Q: What does r²SCAN give for NbBeTe [Cmcm, No. 63]?
A: The α²F-weighted log-average phonon energy from r2SCAN is 15.8 meV, the clean-limit London penetration depth (r2SCAN) is 71 nm, the clean-limit coherence length (r2SCAN) is 60 nm, the spread of SC gap Δ(k) over the FS, r2SCAN is 77 % and the λ⟨ω²⟩ (r2SCAN) is 488 meV².

Q: What does r²SCAN give for the (112) facet of Ni₂FeMnB₄ [Pmm2, No. 25]?
A: The surface energy γ is 2.26 J/m2.

Q: What does r2SCAN+rVV10 give for CuPd₃Mg₄GeSb₃ [R3m, No. 160]?
A: The lowest of the three principal plasma energies is 4.75 eV, the Ep,mid/Ep,max of the three principal plasma energies is 0.95, the flat-surface solar absorptance is 37 %, the visible light transmittance of a film 10 nm thick is 80 %, the Q_LSP (−ε′/ε″) at 633 nm is 1.40 and the power reflection coefficient at 633 nm is 60 %.

Q: What does HSE give for Ta₂SnO₆ [P4, No. 75]?
A: The theoretical smallest valence-to-conduction band separation at the same k-point is 3.39 eV and the theoretical band gap in the presence of spin-orbit coupling is 3.19 eV.

Task: estimate the r2SCAN+rVV10 result for the (0001) surface of Sb4Se5S [R-3m].
Answer: surface energy γ 0.16 J/m2

Q: What does GGA-PBEsol give for Zn2HfSnN4 [Pc]?
A: The shear modulus G is 57 GPa and the Young's modulus is 152 GPa.

Q: What does r²SCAN give for Be₄Li [I4/m, No. 87]?
A: The heat of formation is 0.10 eV/atom.

Q: What does HSE give for Ca2LaTaO6 [P-1]?
A: The theoretical smallest valence-to-conduction band separation at the same k-point is 5.80 eV.

Task: estimate the r²SCAN result for Ni₂ThSi₂ [P4/nmm, No. 129].
Answer: density 8.63 g/cm^3, energy relative to competing phases -75 meV/atom, cohesive energy per atom 5.79 eV/atom and DOS(EF) 0.37 per eV per atom
When Ni2ThSi2 (ThCr2Si2 type, I4/mmm) is measured, the density is 8.49 g/cm³ (X-ray density, X-ray diffraction).

Task: estimate the phonons alone in PBEsol, at 300 K result for MgCu2Ge [Cmcm].
Answer: electron mean free path λ (300 K) 11.1 nm

Q: What does r²SCAN give for the (10-12) surface of Ti5Sb3 [P63/mcm]?
A: The surface energy γ is 1.01 J/m2.

Q: What does r²SCAN give for Co₃V₂MgSb₃ [Imm2, No. 44]?
A: The shear modulus G is 78 GPa and the Young's modulus is 198 GPa.